Simulation summary

* Cd<sub>2</sub>OSe in I-42d, interstitial hydrogen: a hydrogen-like model (on r²SCAN's band mass) (remark: a hydrogen-like estimate) donor ionisation energy E<sub>C</sub> − E<sub>D</sub> calculated with HSE06 0.01 eV, HSE06 energy separation between the deepest defect level and the nearest band edge 0.01 eV
* skippenite (Bi<sub>2</sub>TeSe<sub>2</sub>), selenium interstitial: the study of a defect in HSE06 (with r²SCAN+rVV10's lattice and size correction) donor ionisation energy E<sub>C</sub> − E<sub>D</sub> calculated with HSE06 0.78 eV, defect acceptor ionization energy E<sub>A</sub> − E<sub>V</sub> calculated with HSE06 1.10 eV, HSE06 energy separation between the deepest defect level and the nearest band edge 0.38 eV
* In<sub>2</sub>GeSe<sub>4</sub> in C2/m, substitutional aluminum on the germanium site: a hydrogen-like model (on r²SCAN+rVV10's band mass) (remark: a hydrogen-like estimate) donor ionisation energy E<sub>C</sub> − E<sub>D</sub> calculated with HSE06 0.00 eV, HSE06 energy separation between the deepest defect level and the nearest band edge 0.00 eV
* Ti<sub>3</sub>HfO<sub>8</sub> in P2/c, substitutional ruthenium on the titanium site: the study of a defect in HSE06 (with r²SCAN's lattice and size correction) donor ionisation energy E<sub>C</sub> − E<sub>D</sub> calculated with HSE06 2.47 eV, defect acceptor ionization energy E<sub>A</sub> − E<sub>V</sub> calculated with HSE06 2.58 eV, HSE06 energy separation between the deepest defect level and the nearest band edge 2.02 eV